DFT results

r²SCAN+rVV10 predicts that the TiN/o-HfO2/TiN stack in short circuit ((001)-oriented Pca2_1 film, Ti-terminated (111) electrodes) (8 cation planes thick, rock-salt TiN strained to fit the film, abrupt single-domain model, polarization counted from cubic fluorite, with 1 O removed for each outermost cation at its top interface, at the top electrode) (remark: this method missed its lab check; includes any change in the interface's bonding) has an effective screening length λ of 0.094 angstrom.